Computed values

| compound | space group | case | method | remark | result |
|---|---|---|---|---|---|
| wurtzite AlN | P63mc | Ga on Al's site next to interstitial H, charge 0, spin 1/2, about Cs symmetry, nucleus: Al with 4 N at 1.90 to 1.92 Å and 1 H at 1.97 Å, 1.97 Å from the atom with the most spin, mean of 2 alike | DD-PBE0 on HSE06 geometries | this charge is never the stable one | quadrupole coupling eQVzz/h of ²⁷Al 2.20 MHz; net spin on the atom (in its Voronoi cell) 0.004 electrons |
| α-Al$_2$O$_3$ | - | Ag$_\text{Al}$, charge +1, spin 1/2, about C1 symmetry, nucleus: Al with 6 O at 1.82 to 1.99 Å, 2.85 Å from the atom with the most spin | hybrid DFT (HSE06) | - | quadrupole coupling eQVzz/h of ²⁷Al -2.29 MHz; field-gradient asymmetry η 0.36; net spin on the atom (in its Voronoi cell) -0.003 electrons; net s spin on the atom (in its PAW sphere) -0.001 electrons; net p spin on the atom (in its PAW sphere) -0.001 electrons; net d spin on the atom (in its PAW sphere) -0.001 electrons |